DFT results

Nb at an Ir site in a-Ir45Ta55, avg. over sites; PBEsol on r²SCAN geometries (remark: not checked against measurements; a learned potential made the glass; some hops end in hardly any well; only 1 site gave a value; sites were chosen for an easy hop of the host's atom); migration barrier into a neighboring Ir vacancy 0.18 eV